DFT-HSE06 run on monoclinic hafnium dioxide, Ba_Hf-W_Hf, charge -1, spin 1/2, about C1 symmetry, nucleus: Hf with 7 O at 2.06 to 2.19 Å, 3.24 Å from the atom with the most spin (remark: hardly checked against measurements for such a metal; the isotropic part lacks core polarization) finished: principal ¹⁷⁷Hf hyperfine value (smallest in size) = 33.9 MHz, principal ¹⁷⁷Hf hyperfine value (middle in size) = 34.8 MHz, principal ¹⁷⁷Hf hyperfine value (largest in size) = 38.3 MHz
DFT-HSE06 run on ordered Hf0.5Zr0.5O2 (Pc), Ti_Hf-H_i, polar orthorhombic phase, Hf and Zr in alternate (001) planes, charge -2, spin 1/2, about C1 symmetry, nucleus: Hf with 1 H at 1.98 Å and 7 O at 2.06 to 2.49 Å, 3.61 Å from the atom with the most spin (remark: hardly checked against measurements for such a metal; the isotropic part lacks core polarization) finished: principal ¹⁷⁷Hf hyperfine value (smallest in size) = 0.19 MHz, principal ¹⁷⁷Hf hyperfine value (middle in size) = 0.33 MHz, principal ¹⁷⁷Hf hyperfine value (largest in size) = 0.52 MHz
DFT-HSE06 run on wurtzite aluminum nitride (P63mc), Hf_Al-Y_Al, charge -1, spin 1, about Cs symmetry, nucleus: Hf with 5 N at 2.08 to 2.85 Å, part of the defect and with the most spin (remark: hardly checked against measurements for such a metal; the orbital term is left out, and may be large; the isotropic part lacks core polarization) finished: principal ¹⁷⁷Hf hyperfine value (smallest in size) = 48.5 MHz, principal ¹⁷⁷Hf hyperfine value (middle in size) = 69.6 MHz, principal ¹⁷⁷Hf hyperfine value (largest in size) = 72.9 MHz